crystal, space group, functional, remark, ΔE_f [eV atom⁻¹], measured
SrAu3Sn, "P4/nmm, no. 129", GAM, doubtful: it includes the strain energy of another functional's geometry, -0.25, -
LuNiSi2, Cmcm, PBEsol, -, -0.73, -
ZrNbSn2S8, "Pm, no. 6", MS0, doubtful: it includes the strain energy of another functional's geometry, -0.82, -
Sc4AsTe4, "C2/m, no. 12", TPSS, doubtful: it includes the strain energy of another functional's geometry, -1.35, -
ordered K0.5Na2.5As, "Immm, no. 71", MACE-MPA-0 (machine-learned potential), -, -0.36, -
HfPdNiAl, P63mc, SevenNet-0 (machine-learned potential), -, -0.74, -
Ba2Mg6In, "P-3m1, no. 164", HSE06, -, -0.12, -
Cs2RuCl2Br4, "I4/mmm, no. 139", SevenNet-0 (machine-learned potential), doubtful: it relaxed to a cell whose proportions differ from the given one's by over 8%, -1.22, -
K3Rb3H4F2, "C2, no. 5", BLYP+D3, -, -1.30, -
HfZrAg, "Immm, no. 71", PET-MAD-S 1.6 (machine-learned potential), -, -0.10, -
SrNi2Ga2, "I4/mmm, no. 139", HSE06, doubtful: it relaxed to a cell whose proportions differ from the given one's by over 8%, -0.38, -
Rb2PbSb2, "Ibam, no. 72", SevenNet-0+D3(BJ) (machine-learned potential), -, -0.25, -
Zn4Sn2S3Se3, "Cm, no. 8", BLYP, doubtful: it includes the strain energy of another functional's geometry, -0.60, -
HgN6, P21/c, rev-vdW-DF2, -, 0.65, HgN6 (Pca21): formation enthalpy = 0.8766 eV/atom
W2CoPtNi2, P4mm, vdW-DF-cx, doubtful: it includes the strain energy of another functional's geometry, 0.00, -
Li2HfF6, "P312, no. 149", HSE06, doubtful: it includes the strain energy of another functional's geometry, -3.57, -
BaIrGa2, P63/mmc, LAK, doubtful: it includes the strain energy of another functional's geometry, -0.60, -
Sr4PbTe5, I4/mmm, SevenNet-l3i5 (machine-learned potential), -, -1.49, -
TeS2, P212121, PET-OMat-S (machine-learned potential), doubtful: it includes the strain energy of another functional's geometry, 0.17, -
MgSc2SnO6, "R3, no. 146", MS-B86bl, doubtful: it includes the strain energy of another functional's geometry, -2.70, -
Ag4Pb, "R-3m, no. 166", BEEF-vdW, -, 0.11, -
W2V2S5Te3, "P3m1, no. 156", HSE06+D3(BJ), doubtful: it includes the strain energy of another functional's geometry, -0.71, -
Au2NiSn, "P4/mmm, no. 123", RPA@PBEsol, doubtful: it includes the strain energy of another functional's geometry, -0.01, -
Ti4SnC2Se, "P-6m2, no. 187", optB86b-vdW, doubtful: it includes the strain energy of another functional's geometry, -1.00, -